First-principles data

At the r2SCAN+rVV10 level, an isolated slab with 16 metal-atom layers built from bulk ferroelectric Pca21 HfO2 in the (110) orientation (polar axis c, bare) (remark: not checked against measurements) shows a mean bond length in cation layer 1 (counted from the surface, mean of both faces) of 2.061 Å, a mean bond length in cation layer 2 (counted from the surface, mean of both faces) of 2.126 Å, a mean bond length in cation layer 3 (counted from the surface, mean of both faces) of 2.126 Å, a mean bond length in cation layer 4 (counted from the surface, mean of both faces) of 2.131 Å, a mean bond length in cation layer 5 (counted from the surface, mean of both faces) of 2.130 Å and a mean bond length in cation layer 6 (counted from the surface, mean of both faces) of 2.130 Å. According to r2SCAN+rVV10, a substrate-free ZrO2 film 8 cation layers thick, cut parallel to the (100) plane of the tetragonal P42/nmc crystal (indexed on a 3.6 × 3.6 × 5.2 Å cell, with 3 × (O added as a peroxide) on each face per 37 Å² cell) (remark: not checked against measurements; it may have no barrier to the lower form; only metastable) has a mean bond length in cation layer 1 (counted from the surface, mean of both faces) of 2.160 Å, a mean bond length in cation layer 2 (counted from the surface, mean of both faces) of 2.176 Å, a mean bond length in cation layer 3 (counted from the surface, mean of both faces) of 2.160 Å and a mean bond length in cation layer 4 (counted from the surface, mean of both faces) of 2.163 Å. According to r2SCAN+rVV10, an isolated slab with 8 metal-atom layers built from bulk ferroelectric Pca21 Hf0.5Zr0.5O2 in the (101) orientation (polar axis c, Hf and Zr in alternate planes, in-plane lattice relaxed, with areas as cut, bare, faces named by its polarization as cut) (remark: not checked against measurements; the film left that phase as it relaxed, and what it became depends on the search) has a mean bond length in cation layer 1 (counted from the polarization's positive face) of 2.071 Å, a mean bond length in cation layer 2 (counted from the polarization's positive face) of 2.131 Å, a mean bond length in cation layer 3 (counted from the polarization's positive face) of 2.137 Å, a mean bond length in cation layer 4 (counted from the polarization's positive face) of 2.133 Å, a mean bond length in cation layer 5 (counted from the polarization's positive face) of 2.133 Å and a mean bond length in cation layer 6 (counted from the polarization's positive face) of 2.137 Å. According to r2SCAN+rVV10, a substrate-free brookite-type TiO2 film ((001) orientation, 6 cation layers) (indexed on a 9.2 × 5.4 × 5.1 Å cell, at +2% biaxial strain, bare) (remark: not checked against measurements) has a mean bond length in cation layer 1 (counted from the surface, mean of both faces) of 1.839 Å, a mean bond length in cation layer 2 (counted from the surface, mean of both faces) of 1.917 Å and a mean bond length in cation layer 3 (counted from the surface, mean of both faces) of 1.947 Å.